DFT results

Compound  Theory  Barrier height for holes going from the film to the substrate [eV]  Barrier height for electrons going from the substrate to the film [eV]
α-B6O(10-11) with a rock-salt KF(100) overlayer, fit 2  r2SCAN+rVV10 with HSE06 band edges  -4.53  1.07
I41/amd ZrSiO4(100) on I4/mmm Bi2O2Se(101)  r2SCAN+rVV10 with HSE06 band edges  -4.36  1.18
orthorhombic YAlO3(001) with an orthorhombic Au2O3(010) overlayer  r2SCAN+rVV10 with HSE06 band edges  0.298  -4.56
cubic GaAs(100) with a tetragonal Ba2OTe(001) overlayer  r2SCAN+rVV10 with HSE06 band edges  -0.892  0.217
cubic BaO(100) with a cubic GaSb(100) overlayer  r2SCAN+rVV10 with HSE06 band edges  1.92  -0.691
tetragonal InGaSb2(001) [zincblende (100)] with an orthorhombic BaCeO3(010) overlayer  r2SCAN+rVV10 with HSE06 band edges  -2.82  0.965
cubic GaAs(100) with a tetragonal Hg2GeSe4(001) overlayer  r2SCAN+rVV10 with HSE06 band edges  -1.49  -1.67
cubic GaSb(100) with a tetragonal Bi2OS2(001) overlayer  r2SCAN+rVV10 with HSE06 band edges  -1.53  -1.21